Computed values

Formula  Symmetry  System  Functional  Remark  Surface energy per unit area [J/m²]
Ta2V2C3(001)  C2/m, No. 12  5.0 Å slab  r2SCAN+SOC  doubtful: it includes the strain energy of another functional's geometry  2.42
Au8Al  I4/mmm  (101) surface, 3.6 Å film  SevenNet-l3i5 (machine-learned potential)  -  0.81
Co2PtSi2(100)  P4/mbm, No. 127  9.9 Å slab  MACE-MPA-0 (machine-learned potential)  -  1.72
AuCu2Zn(100)  I4/mmm, No. 139  3.8 Å slab  r2SCAN  -  1.38
Co4Pt5Ni4  I4/m  (100) surface, 9.4 Å film  MACE-MPA-0 (machine-learned potential)  -  2.53
strontium telluride(10-10)  P63/mmc, No. 194  11.9 Å slab  r2SCAN+SOC  doubtful: it includes the strain energy of another functional's geometry  0.50
Ba2Se3(001)  P-1, No. 2  19.5 Å slab  HSE06  -  0.19
ThS2  Fm-3m  (311) surface, 11.9 Å film  PBEsol+SOC  -  1.05
indium tantalate(100)  Cmmm, No. 65  10.1 Å slab  MACE-MPA-0 (machine-learned potential)  -  1.82
TiTaO4(010)  P21/c, No. 14  9.4 Å slab  r2SCAN+rVV10  doubtful: it includes the strain energy of another functional's geometry  1.45
LaYAgZn(110)  P4mm, No. 99  10.2 Å slab  PET-MAD-S 1.6 (machine-learned potential)  -  0.93
MgPd5Al4(101)  P4/mmm, No. 123  8.9 Å slab  HSE06  doubtful: it includes the strain energy of another functional's geometry  1.78
Y5Ru4Ni(110)  P4/mmm, No. 123  9.5 Å slab  HSE06  doubtful: it includes the strain energy of another functional's geometry  1.68
Ga4Se3Te3(010)  Cm, No. 8  4.0 Å slab  r2SCAN  -  0.27
MgCd2Se2Te(11-20)  P3m1, No. 156  8.7 Å slab  HSE06  -  0.29
Ir2AuSi2  I4/mmm  (101) surface, 6.9 Å film  BEEF-vdW  doubtful: it includes the strain energy of another functional's geometry  1.94